DFT results

A15 Cr3Rh, substitutional Y on the Rh site (YRh), Y doping level: 12.5%; HSE; D(E) averaged from about 0.4 eV below to about 0.4 eV above E_F 0.859 states/eV per atom
Ba-Bi compound Ba5Bi3 in No. 193, substitutional K on the Ba site (KBa) (14-fold site), substituted fraction x = 1/20; r²SCAN; D(E) averaged from about 0.4 eV below to about 0.4 eV above E_F 0.360 states/eV per atom
Ti-Nb compound TiNb15 in No. 221; HSE; D(E) averaged from about 0.4 eV below to about 0.4 eV above E_F 1.200 states/eV per atom
Mo-Ni compound MoNi5 in No. 216; HISS; D(E) averaged from about 0.4 eV below to about 0.4 eV above E_F 0.580 states/eV per atom
tungsten germanide WGe2 in No. 139, substitutional Ni on the Ge site (NiGe), Ni doping level: 10%; HISS; D(E) averaged from about 0.4 eV below to about 0.4 eV above E_F 0.269 states/eV per atom
strontium copper oxide SrCu2O3 in No. 65, substitutional Au on the Cu site (AuCu), substituted fraction x = 1/12; HSE; D(E) averaged from about 0.4 eV below to about 0.4 eV above E_F 0.215 states/eV per atom
VMoC in P3m1; GGA-PBEsol; D(E) averaged from about 0.4 eV below to about 0.4 eV above E_F 0.492 states/eV per atom
Sr-Ag-In-Ga compound Sr2Ag3InGa4 in No. 115, neutral In interstitial (In_i), periodic cell with 30 atoms; GGA-PBEsol; D(E) averaged from about 0.4 eV below to about 0.4 eV above E_F 0.389 states/eV per atom
lanthanum rhodium phosphide LaRh2P2 in No. 154, neutral Rh interstitial (Rh_i), periodic cell with 30 atoms; HSE12; D(E) averaged from about 0.4 eV below to about 0.4 eV above E_F 0.296 states/eV per atom
Nb-Mn-Pt compound Nb2Mn3Pt in No. 194, substitutional Ni on the Pt site (NiPt), substituted fraction x = 1/6; r²SCAN; D(E) averaged from about 0.4 eV below to about 0.4 eV above E_F 0.922 states/eV per atom
Ag-Au-Al compound Ag6Au2Al in No. 71; r2SCAN+SOC; D(E) averaged from about 0.4 eV below to about 0.4 eV above E_F 0.267 states/eV per atom; energy of mixing ΔE_mix (reference states: Ag8Al and Au8Al, both in space group I4/mmm) -40.55 meV atom⁻¹
Ta2Ir2Au in P4/mbm; GGA-PBEsol; D(E) averaged from about 0.4 eV below to about 0.4 eV above E_F 0.598 states/eV per atom
Nb-Mo compound Nb3Mo13 in No. 38; optB86b-vdW; D(E) averaged from about 0.4 eV below to about 0.4 eV above E_F 0.573 states/eV per atom
RuPdGaAl in Pmmm, Zn substituting for Ga, 1 in 8; HSE; D(E) averaged from about 0.4 eV below to about 0.4 eV above E_F 0.156 states/eV per atom
Ta-V-Pd compound TaVPd6 in No. 123, substitutional Ti on the vanadium site (Ti_V), substituted fraction x = 1/4; GGA-PBEsol; D(E) averaged from about 0.4 eV below to about 0.4 eV above E_F 0.753 states/eV per atom; net spin magnetisation per cell 7.827 Bohr magnetons; maximum spin magnetic moment on a single atom 2.148 Bohr magnetons
Ta3Mo3C5N in No. 3; HSE; D(E) averaged from about 0.4 eV below to about 0.4 eV above E_F 0.404 states/eV per atom; energy of mixing ΔE_mix (reference states: TaMoN2 and TaMoC2, both in space group Pmm2) -54.1 meV atom⁻¹
Sc-Ag compound ScAg4 in No. 87, substitutional Pb on the Ag site (PbAg), Pb doping level: 25%; r²SCAN (remark: doubtful: the average over energy may be far from the value at the Fermi level itself, and can even change the other way); D(E) averaged from about 0.4 eV below to about 0.4 eV above E_F 0.408 states/eV per atom
Sc-Ir-Ag compound Sc2IrAg in No. 123, substitutional Ru on the Ir site (RuIr), substituted fraction x = 1/8; r²SCAN; D(E) averaged from about 0.4 eV below to about 0.4 eV above E_F 0.563 states/eV per atom
platinum aluminum silicide PtAl4Si in No. 123, substitutional Bi on the Si site (BiSi), substituted fraction x = 1/4; GGA-PBEsol; D(E) averaged from about 0.4 eV below to about 0.4 eV above E_F 0.312 states/eV per atom
titanium chromium nitride Ti5CrN6 in No. 12; GGA-PBEsol (remark: not the ground state); D(E) averaged from about 0.4 eV below to about 0.4 eV above E_F 0.498 states/eV per atom; spin polarisation near the Fermi level 14.45 %; arithmetic mean of the Voigt and Reuss shear moduli 185.3 GPa; Young's modulus (Voigt–Reuss–Hill average) 457.7 GPa; maximum spin magnetic moment on a single atom 1.770 Bohr magnetons; ν (Hill average) 0.235
Ag-Al-Ga compound Ag4Al2Ga in No. 6; GGA-PBEsol; D(E) averaged from about 0.4 eV below to about 0.4 eV above E_F 0.286 states/eV per atom; energy of mixing ΔE_mix (reference states: Ag4Al3 and Ag4Ga3, both in space group R3m) 0.756 meV atom⁻¹
scandium zirconium gallium nitride Sc2ZrGaN in No. 123, neutral Ga vacancy (VGa), periodic cell with 40 atoms; OFR2; D(E) averaged from about 0.4 eV below to about 0.4 eV above E_F 0.581 states/eV per atom
Ag-Cu-Al compound Ag2Cu7Al3 in No. 44, neutral Cu vacancy (VCu) (site 2 of 4), periodic cell with 36 atoms; DFT-LDA; D(E) averaged from about 0.4 eV below to about 0.4 eV above E_F 0.269 states/eV per atom
EuBi2O4Cl in No. 123; BEEF-vdW; D(E) averaged from about 0.4 eV below to about 0.4 eV above E_F 0.479 states/eV per atom; spin polarisation near the Fermi level 99.44 %; maximum spin magnetic moment on a single atom 6.020 Bohr magnetons